First-principles data

When the AlGaAs (Al content 43.75%)–GaAs heterointerface grown on GaAs(110) is calculated with HSE06 with spin–orbit coupling, the band offset CBM(GaAs) − CBM(Al0.4375Ga0.5625As) is -0.370 eV, the band offset VBM(Al0.4375Ga0.5625As) − VBM(GaAs) is -0.247 eV, the calculated band gap Eg of Al0.4375Ga0.5625As is 1.921 eV and the calculated band gap Eg of GaAs is 1.304 eV.
We ran r2SCAN meta-GGA on NiP3/Si(111) and found that its specific interfacial energy is 0.74 J m-2.
When Pm-3m BaZrO3(100) on F-43m InSb(100) is calculated with r2SCAN+rVV10, the W_sep is 0.71 J m-2, the smallest cross-interface atomic separation is 2.31 Å and the interface dipole barrier is -1.46 eV.
We ran r2SCAN with HSE06 band edges on Au/Si(001) (remark: this method failed a lab check: a barrier's change between two contacts on one III–V crystal; this method failed a lab check: a barrier's change between two nitrides or other such compounds on Si or Ge) and found that its n-type Schottky barrier height is 0.73 eV and its p-type Schottky barrier height is 0.39 eV. Experimentally, Au on Si has a Schottky barrier for electrons of 0.81 eV ((111) face, n-type) and a Schottky barrier for holes of 0.34 eV (300 K, typical value, clean interface, zero field).
When a film of ThSe(100) on NaMgAs(001) is calculated with r2SCAN+rVV10, the smallest cross-interface atomic separation is 2.64 Å and the interface dipole barrier is 1.51 eV.
When a film of ZrSiSe(001) on Bi2Se3(0001) is calculated with r2SCAN+rVV10 (remark: this method failed a lab check: work of separation), the W_sep is 0.31 J m-2.
We ran r2SCAN meta-GGA on LaPt2/GaN(10-10) and found that its specific interfacial energy is 0.77 J m-2.
We ran r2SCAN with HSE06 band edges on BaSi6/Si(001), with Al segregation (remark: this method failed its lab check) and found that its n-type Schottky barrier height is 0.78 eV and its p-type Schottky barrier height is 0.34 eV.
When Al/Ga2AsSb(001) is calculated with r2SCAN meta-GGA, the specific interfacial energy is 0.73 J m-2.
When LaIr5/ZnTe(110) is calculated with r2SCAN with HSE06 band edges (remark: this method failed its lab check), the n-type Schottky barrier height is 0.88 eV and the p-type Schottky barrier height is 1.08 eV.
When La3Mo on amorphous ZrO2 is calculated with r2SCAN meta-GGA (remark: a learned potential made the glass), the electrode work function (WF) after interface cleavage is 2.747 eV.
When the amorphous SiO2/largely crystalline HfO2 stack with an Li–Sc oxide layer, 75% Li and 25% Sc is calculated with r2SCAN meta-GGA (remark: a learned potential made the glass), the change in threshold voltage is -0.676 V, the added stack thickness Δt is 1.236 Å and the energy per cation with respect to the bulk crystalline oxide is -0.465 eV.
We ran r2SCAN+rVV10 with HSE06 band edges on the Sr3Sn2O7(100)/Cu2ZnSnSe4(100) heterointerface and found that its band offset VBM(Sr3Sn2O7) − VBM(Cu2ZnSnSe4) is -1.39 eV and its band offset CBM(Sr3Sn2O7) − CBM(Cu2ZnSnSe4) is 1.98 eV.
When the SrMoO4(001)/NaCl(100) heterointerface is calculated with r2SCAN+rVV10 with HSE06 band edges, the band offset VBM(SrMoO4) − VBM(NaCl) is 0.02 eV and the band offset CBM(SrMoO4) − CBM(NaCl) is -1.49 eV.
We ran r2SCAN with HSE06 band edges on Mn3Zr on amorphous Al2O3 (remark: a learned potential made the glass; doubtful) and found that its p-type Schottky barrier height is 4.642 eV.
We ran r2SCAN+rVV10 with HSE06 band edges on R3m Ga3PO7(11-20) on F-43m SiC(100) and found that its band offset VBM(Ga3PO7) − VBM(SiC) is -2.67 eV and its band offset CBM(Ga3PO7) − CBM(SiC) is 0.58 eV.
We ran r2SCAN+rVV10 with HSE06 band edges on a film of Pm(0001) on Cu2ZnGeSe4(101) (remark: this method failed a lab check: a barrier's change between two metals on one substrate; 4f levels left out) and found that its n-type Schottky barrier height is -0.02 eV and its p-type Schottky barrier height is 0.82 eV.
When a film of YPd3(111) on SiO2(101) (I-42d) is calculated with r2SCAN+rVV10, the smallest cross-interface atomic separation is 2.19 Å and the interface dipole barrier is -0.99 eV.
When a film of Ta(100) on AgScO2(01-12) is calculated with r2SCAN+rVV10 (remark: this method failed a lab check: work of separation), the W_sep is 2.89 J m-2.
We ran r2SCAN+rVV10 with HSE06 band edges on W(110) on a ZnO(10−10) (wurtzite structure) substrate and found that its n-type Schottky barrier height is -0.17 eV. In experiments on W on ZnO, the Schottky barrier for electrons is 0.49 eV ((0001) face, UV ozone cleaned, air exposed; ideality factor 3.2, I-V).
When Pd2Ga/Ga2AsP(001) is calculated with r2SCAN meta-GGA, the specific interfacial energy is 0.92 J m-2.
We ran r2SCAN with HSE06 band edges on TiOs/Ge(110) (remark: this method failed its lab check) and found that its n-type Schottky barrier height is 0.54 eV and its p-type Schottky barrier height is 0.11 eV.
When V2Ga5/GaN(0001) is calculated with r2SCAN with HSE06 band edges (remark: this method failed its lab check), the n-type Schottky barrier height is 1.36 eV and the p-type Schottky barrier height is 1.79 eV.
We ran r2SCAN+rVV10 on Li(110) on a Hf-terminated SrHfO3(101) (orthorhombic perovskite structure) substrate (remark: this method failed a lab check: a work of adhesion's change between two substrates) and found that its W_sep is 1.19 J m-2, its interfacial work of adhesion (bounded above by 2γ of the metal) is 1.10 J m-2 and its Young's contact angle is 0 degrees.
When the SnO(001)/Ag2O3(010) heterointerface is calculated with r2SCAN+rVV10 with HSE06 band edges, the band offset VBM(SnO) − VBM(Ag2O3) is 1.36 eV and the band offset CBM(SnO) − CBM(Ag2O3) is -0.10 eV.
When C2/m Sc2Si2O7(010) on Pm-3m Ca3SnO(100) is calculated with r2SCAN+rVV10, the W_sep is 1.57 J m-2, the smallest cross-interface atomic separation is 1.96 Å and the interface dipole barrier is 0.12 eV.
When P-4m2 AlInAs2(100) [zincblende (110)] on I4/mmm Na4OI2(001) is calculated with r2SCAN+rVV10, the W_sep is 0.19 J m-2, the smallest cross-interface atomic separation is 3.34 Å and the interface dipole barrier is 0.42 eV.
We ran r2SCAN meta-GGA on TaNi2Ga/GaN(000-1) and found that its specific interfacial energy is 1.92 J m-2.
When bilayer HfSeS is calculated with r2SCAN+rVV10, the normal stiffness per unit area is 58.1 GPa/nm, the shear-mode force constant per unit area is 16.3 GPa/nm and the vdW gap between facing atomic planes is 3.076 Å.
We ran r2SCAN+rVV10 with HSE06 band edges on a film of AlB2(10-12) on GaSb(110) (remark: this method failed a lab check: a barrier's change between two metals on one substrate) and found that its n-type Schottky barrier height is 0.25 eV and its p-type Schottky barrier height is 0.36 eV.
We ran r2SCAN+rVV10 with HSE06 band edges on I4/mmm Hf3Te2(001) on Pbcm TlF(100) (remark: this method failed a lab check: a barrier's change between two metals on one substrate) and found that its n-type Schottky barrier height is 1.55 eV and its p-type Schottky barrier height is 1.94 eV.
We ran r2SCAN with HSE06 band edges on MoB/GaAs(001) (remark: this method failed its lab check) and found that its n-type Schottky barrier height is 0.67 eV and its p-type Schottky barrier height is 0.55 eV.